DFT results

Within DFT-r2SCAN, a Zn atom (with a share of the trapped electrons; neighbours O at 1.89 and 1.95 Å; nearest metal Zn at 2.56 Å; 1.77 Å from the defect) at an O vacancy holding one H (charge -1; as H on metal; the missing O was bonded to 1 In and 2 Zn; nearest metals In at 1.7 Å, Zn at 1.8 Å, Zn at 1.9 Å, Zn at 2.5 Å and Zn at 3.2 Å) in amorphous InGaZnO4 with a low mass density of 5.24 g cm⁻³ (remark: a learned potential made the glass; metals trap two of the electrons, and in HSE06 such forms are almost never as stable as charge +1) is found to have a Δns in the atomic sphere relative to the same atom without the defect of 0.08.